Simulation summary

Crystal  Space group  Case  Theory  Result
VPd2  Cmcm  -  v2-sregTM  net magnetic moment μ 0.23 μ_B/atom
Ti3WCN3  P4/mmm  -  SevenNet-l3i5 (machine-learned potential)  formation energy per atom -1.17 eV atom⁻¹
BaS2  Immm  -  MACE-MPA-0 (machine-learned potential)  formation energy per atom -1.41 eV atom⁻¹
ordered Mg0.5Zn0.5S  I-42d  at 1 GPa  DD-r2SCANH  calculated bandgap energy 4.87 eV